DFT results

Ge1 In1 Pt5 [P4/mmm], Ir on the Pt site (Ir$_\text{Pt}$) (12-fold site), 1 in every 20 substituted by optB88-vdW (remark: doubtful: it includes the strain energy of another functional's geometry) → substitution energy 1.2 eV
Ca2 Ni2 Zn1(100) surface [Immm], t$_{film}$ = 8.2 Å by DFT (LDA) (remark: doubtful: it includes the strain energy of another functional's geometry) → E$_{surf}$ 1.2 J/m2
Ga1 In3 Sb4 [Pmm2], neutral Sb vacancy defect (Vac$_\text{Sb}$) (next to 1 Ga and 3 In), 32-atom supercell, referenced to the pure elements by hybrid DFT (HSE06) (remark: doubtful: it includes the strain energy of another functional's geometry) → energy of formation 2.9 eV
Ba2SiS4 [P21/m], Ga substituting for Si, 1 in 4 by r2SCAN+D4 → substitution energy 1.8 eV
Mo3 Ta5(010) surface [C2/m], t$_{film}$ = 8.0 Å by hybrid DFT (HSE06) → E$_{vac}$ − E$_{F}$ 3.8 eV
Cr1 Eu1 O4(110) surface [I4$_{1}$/amd], t$_{film}$ = 7.7 Å by DFT (PBEsol) → magnetic moment per atom 1.2 μ_B/atom
MnFe2Ga [Immm] by PBEsol+SOC → DOS near E$_{F}$ (about ±0.2 eV) 0.991 states/eV per atom, maximum atom-resolved spin moment 1.986 Bohr magnetons, largest orbital moment magnitude on any atom 0.053 Bohr magnetons
Ag5 Pt3 [P4/mmm], Mg on the Ag site (Mg$_\text{Ag}$) (site 2 of 3), 1 in every 20 substituted by mBEEF → DOS near E$_{F}$ (about ±0.4 eV) 0.697 states/eV per atom